Calculated properties

Q: What does r2SCAN give for the (0001) surface of trigonal BaTh₂N₃ (P3̄m1)?
A: The workfunction is 2.67 eV.

Q: What does r2SCAN give for the (010) surface of orthorhombic Ru₂Si (Pnma)?
A: The workfunction is 4.81 eV.

Q: What does r2SCAN give for the (202̄1) surface of hexagonal Ca₂RhSi₃ (P6/mmm)?
A: The workfunction is 3.83 eV.

Task: estimate the r2SCAN+rVV10 result for the (0001) surface of rhombohedral CsPd₃Bi₂ (R3̄m).
Answer: workfunction 1.73 eV

In the lab, Sc (hcp, P63/mmc) shows a work function of 3.5 eV.
Task: estimate the PBE result for the (101̄2) surface of alpha-scandium.
Answer: workfunction 2.97 eV

Task: estimate the r2SCAN result for the (110) surface of cubic Pt₂ZrIn (Fm3̄m).
Answer: workfunction 4.21 eV

Q: What does r2SCAN give for the (100) surface of cubic OsAl₁₂ (Im3̄)?
A: The workfunction is 4.04 eV.

Task: estimate the r2SCAN result for the (201) surface of cubic IrGa (P2₁3).
Answer: workfunction 4.63 eV

Q: What does r2SCAN give for the (101) surface of orthorhombic SmPtGe (Pnma)?
A: The workfunction is 2.99 eV.

Q: What does r2SCAN give for the (112) surface of orthorhombic AcAlGe (Imma)?
A: The workfunction is 3.62 eV.

Task: estimate the PBE result for the (110) surface of tetragonal Cs₄LiSiO₄ (P4̄).
Answer: workfunction 1.41 eV

Q: What does r2SCAN give for the (001) surface of tetragonal TiCuH (P4/nmm)?
A: The workfunction is 4.20 eV.

Task: estimate the PBE result for the (210) surface of cubic osmium monosilicide (Pm3̄m).
Answer: workfunction 4.80 eV

When CrB (Cmcm) is measured, the work function is 3.03 eV (298 K).
Task: estimate the PBE result for the (111) surface of orthorhombic chromium monoboride (Cmcm) (no spin).
Answer: workfunction 5.03 eV

Task: estimate the r2SCAN+rVV10 result for the (100) surface of cubic Ca₄Rh₃H₁₂ (Im3̄m).
Answer: workfunction 1.85 eV

Task: estimate the r2SCAN+rVV10 result for the (100) surface of monoclinic Au₃InBi (P2₁/c).
Answer: workfunction 4.10 eV

Experimentally, ZrSi2 (Cmcm) has a work function of 3.95 eV.
Task: estimate the r2SCAN+rVV10 result for the (021) surface of ZrSi2 (Cmcm).
Answer: workfunction 4.87 eV

Task: estimate the r2SCAN+rVV10 result for the (110) surface of cubic AuIn₂ (Fm3̄m).
Answer: workfunction 4.42 eV

Task: estimate the PBE result for the (103) surface of tetragonal La₂Tl (I4/mmm).
Answer: workfunction 3.04 eV

Task: estimate the r2SCAN+rVV10 result for the (111) surface of cubic Pa₂SbTe (Fm3̄m).
Answer: workfunction 3.49 eV

Q: What does r2SCAN+rVV10 give for the (100) surface of cubic niobium phosphide (Fm3̄m)?
A: The workfunction is 4.51 eV.

Q: What does r2SCAN+rVV10 give for the (100) surface of Ba3PtO (Pnma)?
A: The workfunction is 2.54 eV.

Q: What does r2SCAN give for the (110) surface of BaNi2Ga3 (Cmcm) (no spin)?
A: The workfunction is 2.61 eV.

Task: estimate the r2SCAN+rVV10 result for the (401) surface of Ca3La8N9H2 (C2/m).
Answer: workfunction 2.16 eV

Q: What does r2SCAN+rVV10 give for the (210) surface of orthorhombic SrPdBi (Pnma)?
A: The workfunction is 3.73 eV.

Q: What does PBE give for the (010) surface of orthorhombic CaPtAl₂ (Cmcm)?
A: The workfunction is 2.58 eV.

As measured, the (211) surface of Mo (Im-3m) has a work function of 4.6 eV (bcc, single crystal, (211) face, clean surface, relative to the tip's average work function, probe-hole field emission microscopy).
Task: estimate the PBE result for the (211) surface of Mo (Im-3m).
Answer: workfunction 4.08 eV

Task: estimate the PBE result for the (001) surface of tetragonal LaTiNb₃ (P4/nmm).
Answer: workfunction 2.75 eV

Task: estimate the r2SCAN result for the (100) surface of tetragonal LaPdSi₃ (I4mm).
Answer: workfunction 3.72 eV

Q: What does PBE give for the (112̄0) surface of NiAs-type platinum monobismuthide?
A: The workfunction is 4.29 eV.

Q: What does PBE give for the (101) surface of Mn2B (I4/mcm) (no spin)?
A: The workfunction is 4.52 eV.

Task: estimate the r2SCAN result for the (112̄0) surface of Chevrel-phase YMo₆S₈.
Answer: workfunction 5.23 eV